First-principles data

| Compound | Symmetry | System | Functional | Remark | E_f [eV] |
|---|---|---|---|---|---|
| AlGa₂PAs₂ | I4̄m2, No. 119 | neutral Al vacancy, under +2% of biaxial strain in the (001) plane (on the ordered crystal's own axes), 30-atom cell, from the pure elements | RPBE | doubtful: it includes the strain energy of another functional's geometry | 3.77 |
| BiSb3Se4Te2 | - | neutral Se vacancy (site 3 of 4) in a sheet, 20-atom cell, from the pure elements | PBEsol | - | 1.31 |
| hafnium titanium nitride (HfTi₂N₃) | P3̄m1, No. 164 | neutral antisite Ti on the Hf sublattice, 24-atom cell, from the pure elements | PET-OMat-S (machine-learned potential) | - | 0.03 |
| CaSi2 | P4332 | neutral Ca-on-Si antisite, 24-atom cell, Si-rich | SevenNet-0 (machine-learned potential) | - | 1.85 |
| GeSi₂N₄ | Imma, No. 74 | neutral F interstitial, 28-atom cell, from the pure elements | SevenNet-l3i5 (machine-learned potential) | - | 0.29 |
| HfZrWMo3 | R3m | neutral W-on-Mo antisite, 24-atom cell, from the pure elements | PET-OMAD-S (machine-learned potential) | - | -0.01 |
| AlGa₇P₂As₆ | R3, No. 146 | neutral antisite Al on the Ga sublattice (site 2 of 3), 32-atom cell, from the pure elements | PBE+D3(BJ) | doubtful: it includes the strain energy of another functional's geometry | -0.24 |
| zinc-blende InN | - | neutral N vacancy, 32-atom cell, N-rich | PBEsol | - | 1.45 |